Simulation summary

scalar-relativistic r²SCAN predicts that the sodium–calcium neutral-atom pair in isolation (lowest electronic state found, head-on collision, by centre-of-mass energy) (remark: not checked against measurements) has a minimum approach distance at an energy of 1000 eV of 0.4061 angstrom and a minimum approach distance at an energy of 3000 eV of 0.2467 angstrom.

scalar-relativistic LDA gives the manganese–iodine neutral-atom pair in isolation (lowest electronic state found, head-on collision, by centre-of-mass energy) (remark: not checked against measurements) a minimum approach distance at an energy of 1000 eV of 0.617 angstrom and a minimum approach distance at an energy of 3000 eV of 0.4414 angstrom.

scalar-relativistic MP2 gives an isolated pair of neutral F and Ti atoms (lowest electronic state found, head-on collision, by centre-of-mass energy) (remark: not checked against measurements) a minimum approach distance at an energy of 1000 eV of 0.3797 angstrom and a minimum approach distance at an energy of 3000 eV of 0.2338 angstrom.

scalar-relativistic CCSD(T) gives the nitrogen–cadmium neutral-atom pair in isolation (lowest electronic state found, head-on collision, by centre-of-mass energy) (remark: not checked against measurements) a minimum approach distance at an energy of 1 eV of 1.870 angstrom, a minimum approach distance at an energy of 3 eV of 1.622 angstrom, a minimum approach distance at an energy of 10 eV of 1.366 angstrom, a minimum approach distance at an energy of 30 eV of 1.123 angstrom, a minimum approach distance at an energy of 100 eV of 0.857 angstrom and a minimum approach distance at an energy of 300 eV of 0.645 angstrom.

scalar-relativistic Hartree-Fock gives the zinc–xenon neutral-atom pair in isolation (lowest electronic state found, head-on collision, by centre-of-mass energy) (remark: not checked against measurements) a minimum approach distance at an energy of 1 eV of 2.771 angstrom, a minimum approach distance at an energy of 3 eV of 2.269 angstrom, a minimum approach distance at an energy of 10 eV of 1.808 angstrom, a minimum approach distance at an energy of 30 eV of 1.462 angstrom, a minimum approach distance at an energy of 100 eV of 1.137 angstrom and a minimum approach distance at an energy of 300 eV of 0.892 angstrom.

scalar-relativistic CCSD(T) gives an isolated pair of neutral Ne and Cl atoms (lowest electronic state found, head-on collision, by centre-of-mass energy) (remark: not checked against measurements; less sure, as one determinant describes the pair poorly) a minimum approach distance at an energy of 1000 eV of 0.3672 angstrom.

scalar-relativistic CCSD(T) predicts that the nickel–ruthenium neutral-atom pair in isolation (lowest electronic state found, head-on collision, by centre-of-mass energy) (remark: not checked against measurements) has a minimum approach distance at an energy of 1 eV of 1.695 angstrom, a minimum approach distance at an energy of 3 eV of 1.617 angstrom, a minimum approach distance at an energy of 10 eV of 1.447 angstrom, a minimum approach distance at an energy of 1000 eV of 0.604 angstrom and a minimum approach distance at an energy of 3000 eV of 0.4295 angstrom.

scalar-relativistic PBE0 gives the cobalt–bismuth neutral-atom pair in isolation (lowest electronic state found, head-on collision, by centre-of-mass energy) (remark: not checked against measurements; lacks spin-orbit coupling, which matters here) a minimum approach distance at an energy of 1 eV of 1.966 angstrom, a minimum approach distance at an energy of 3 eV of 1.853 angstrom, a minimum approach distance at an energy of 10 eV of 1.657 angstrom, a minimum approach distance at an energy of 30 eV of 1.426 angstrom, a minimum approach distance at an energy of 100 eV of 1.150 angstrom and a minimum approach distance at an energy of 300 eV of 0.905 angstrom.

scalar-relativistic CCSD(T) gives an isolated pair of neutral C and Os atoms (lowest electronic state found, head-on collision, by centre-of-mass energy) (remark: not checked against measurements; lacks spin-orbit coupling, which matters here) a minimum approach distance at an energy of 1 eV of 1.289 angstrom, a minimum approach distance at an energy of 3 eV of 1.255 angstrom, a minimum approach distance at an energy of 10 eV of 1.169 angstrom, a minimum approach distance at an energy of 30 eV of 1.031 angstrom and a minimum approach distance at an energy of 100 eV of 0.836 angstrom.

scalar-relativistic PBE0 gives the iron–arsenic neutral-atom pair in isolation (lowest electronic state found, head-on collision, by centre-of-mass energy) (remark: not checked against measurements) a minimum approach distance at an energy of 1 eV of 1.741 angstrom, a minimum approach distance at an energy of 3 eV of 1.645 angstrom, a minimum approach distance at an energy of 10 eV of 1.463 angstrom, a minimum approach distance at an energy of 30 eV of 1.253 angstrom, a minimum approach distance at an energy of 100 eV of 1.002 angstrom and a minimum approach distance at an energy of 300 eV of 0.780 angstrom.

scalar-relativistic Hartree-Fock gives the chromium–lanthanum neutral-atom pair in isolation (lowest electronic state found, head-on collision, by centre-of-mass energy) (remark: not checked against measurements) a minimum approach distance at an energy of 3 eV of 2.111 angstrom, a minimum approach distance at an energy of 10 eV of 1.721 angstrom, a minimum approach distance at an energy of 30 eV of 1.407 angstrom, a minimum approach distance at an energy of 100 eV of 1.104 angstrom, a minimum approach distance at an energy of 300 eV of 0.863 angstrom and a minimum approach distance at an energy of 1000 eV of 0.617 angstrom.

scalar-relativistic CCSD(T) gives the cadmium–lutetium neutral-atom pair in isolation (lowest electronic state found, head-on collision, by centre-of-mass energy) (remark: not checked against measurements) a minimum approach distance at an energy of 1 eV of 2.393 angstrom, a minimum approach distance at an energy of 3 eV of 2.152 angstrom, a minimum approach distance at an energy of 10 eV of 1.821 angstrom, a minimum approach distance at an energy of 30 eV of 1.513 angstrom and a minimum approach distance at an energy of 100 eV of 1.208 angstrom.

scalar-relativistic LDA gives an isolated pair of neutral As and Lu atoms (lowest electronic state found, head-on collision, by centre-of-mass energy) (remark: not checked against measurements) a minimum approach distance at an energy of 1 eV of 1.830 angstrom, a minimum approach distance at an energy of 3 eV of 1.760 angstrom, a minimum approach distance at an energy of 10 eV of 1.603 angstrom, a minimum approach distance at an energy of 30 eV of 1.386 angstrom, a minimum approach distance at an energy of 100 eV of 1.126 angstrom and a minimum approach distance at an energy of 300 eV of 0.890 angstrom.

scalar-relativistic ωB97M-V predicts that the calcium–tantalum neutral-atom pair in isolation (lowest electronic state found, head-on collision, by centre-of-mass energy) (remark: not checked against measurements) has a minimum approach distance at an energy of 300 eV of 0.841 angstrom, a minimum approach distance at an energy of 1000 eV of 0.608 angstrom and a minimum approach distance at an energy of 3000 eV of 0.4332 angstrom.

scalar-relativistic CCSD(T) gives the lithium–ruthenium neutral-atom pair in isolation (lowest electronic state found, head-on collision, by centre-of-mass energy) (remark: not checked against measurements) a minimum approach distance at an energy of 1 eV of 1.598 angstrom, a minimum approach distance at an energy of 3 eV of 1.429 angstrom, a minimum approach distance at an energy of 10 eV of 1.163 angstrom, a minimum approach distance at an energy of 30 eV of 0.943 angstrom, a minimum approach distance at an energy of 100 eV of 0.700 angstrom and a minimum approach distance at an energy of 300 eV of 0.4982 angstrom.

scalar-relativistic PBE0 predicts that the zirconium–ruthenium neutral-atom pair in isolation (lowest electronic state found, head-on collision, by centre-of-mass energy) (remark: not checked against measurements) has a minimum approach distance at an energy of 1000 eV of 0.670 angstrom and a minimum approach distance at an energy of 3000 eV of 0.4751 angstrom.